Compound & Space group & Case & Functional & Remark & Result \\
\hline
dehydrated amorphous SiO2 with strained, exposed Si sites and 1.4 free OH/nm² & - & Al atom (bonded to 2 C and Cl, and to O of the surface) of intact adsorbed AlMe2Cl, adsorption density 0.69 nm⁻² & r2SCAN ΔSCF on r2SCAN+rVV10 geometries & its lab check passed, but had no case like this; one small patch, and a learned potential made the glass; the surface is metastable, as it has a lower form; its calibration, in a metal, may not carry over; at best metastable, as a reacted form is lower & core-level Al 2p3/2 binding energy (from the vacuum level of the adsorbate-free surface, calibrated to one measured line) 79.78 eV \\
a-Al2O3 with a surface OH coverage of 7.2 per nm² & - & reaction MoCl5 → MoCl4* + Cl* at a full inhibitor layer of hexanethiol (bound by HexSH + OH* → C6H13S* + H2O; 4.5 per nm²), lateral cell area 1.11 nm², under 10 Pa of gas & transition-state theory on r2SCAN+rVV10 & not checked against measurements; a higher saddle may lie on the way; a surface atom is drawn up, over an unknown barrier; an unconfirmed saddle; one patch of a glass that a learned potential made; the product can fall back, so it assumes a further step that takes 1 s; the slab has a lower form; with estimated vibrations & log10 of the net rate per site in s⁻¹, ignoring competing reactions (250 °C) -22.2; log10 of the net rate per site in s⁻¹, ignoring competing reactions (400 °C) -20.3; log10 of the net rate per site in s⁻¹, ignoring competing reactions (550 °C) -19.1 \\
OH/H-terminated Ge(100)-(2×1) (one of each per dimer, all OH on the same side of the dimer row) & - & band of the symmetric C-H stretch of CH3 bonded to C (3 modes per cell) at the reacting site after the step O-H* + Hf(NEtMe)4 → O-Hf(NEtMe)3* + HNEtMe, 1.3 nm² surface cell & rev-vdW-DF2 & not checked against measurements; the product may have lower forms & infrared intensity (per cell, field normal to the surface) 8.8 km/mol \\
fourth intermediate in the aqueous cleavage of the Zr-O bond of Zr(OH)3-OZr(OH)3 (a cluster model of ZrO2) by HO2⁻ (keeping its O-O bond) & - & 3 further explicit waters, etchant at 1 mol/L, a path on which the metal first binds the new group; at this point: with the bond whole and a new group other than water on the metal & ωB97M-V/SMD//B3LYP-D4 & - & Zr-O Wiberg bond order (bond to the leaving group) 0.40; intrinsic atomic orbital charge on the central Zr 1.71 e; intrinsic atomic orbital charge on the leaving O -0.83 e \\
RhSi & Pnma & interstitial Rh & RPBE + transition-state theory with r2SCAN vibrations & the same calculation in r2SCAN missed its lab check on diffusion in compounds; a lower path may exist & log10 of the defect's own diffusion coefficient in cm²/s at 300 °C (along a) -16.4 \\
Fe (elemental iron) & Im-3m & brittle cleavage along a (110) sheet of Ni solutes occupying Fe lattice sites, Ni coverage 4.55 atoms nm⁻² or 1 per 4 primitive 1×1 cells, no net cell charge, cleavage through a 1.97 Å interlayer gap & DFT (PBEsol) & - & traction (at a rigid opening of 2.2 Å) 7.03 GPa \\
N_2O≡Si dangling bond near the Si(001)/Si4O5N2 interface & - & 4.1 Å into the amorphous Si4O5N2 from interface 1, total charge 0, reaction: Si-Cl + H2O → Si-OH + HCl & HSE06 + transition-state theory with a kT/h prefactor & one path at one site in one model; an end point may not be fully relaxed; not checked against measurements & log10 of the zero-point-corrected reverse rate per second (at 125 °C) 2.5; log10 of the zero-point-corrected reverse rate per second (at 400 °C) 7.0 \\
sp²-hybridized amorphous BN & - & one HF molecule, at the bottleneck in one periodic cell, closest contact 1.88 Å between H of the gas and N of the glass, opening centred 1.84 Å from the nearest atom of the undisturbed structure & PBE0-D3(BJ) on r2SCAN+rVV10 geometries & not checked against measurements; the glass is a bond-switching model; for the intact gas, which may also react with the glass; the gas reacts beyond the saddle & barrier to permeation (highest point of the easiest path through the glass, relative to the free gas) 2.41 eV; barrier to diffusion (highest point of the easiest path through the glass, relative to the lowest site) 2.88 eV \\